Simulation summary

DFT-r2SCAN predicts that an H atom (neighbours In at 1.76 Å (which has 3 O), In at 2.37 Å (4 O); nearest O at 2.40 and 2.79 Å) at an O vacancy holding one H (charge 0; as H on metal; the missing O was bonded to 3 In; nearest metals In at 2.2 Å, In at 2.3 Å, In at 2.4 Å, Zn at 3.2 Å and In at 3.7 Å) in a-InGaZnO$_{4}$ at a low density of 4.75 g/cm³ (remark: not checked against measurements; a learned potential made the glass; it may ionize in a larger cell; this form is never the stable one in HSE06) has an isotropic hyperfine constant A$_{iso}$ of ¹H of 17.5 MHz, a principal hyperfine parameter A$_{ii}$ of ¹H (smallest in magnitude) of 15.4 MHz, a principal ¹H hyperfine coupling constant of intermediate magnitude of 16.6 MHz and a principal value of A(¹H) with the largest magnitude of 20.4 MHz.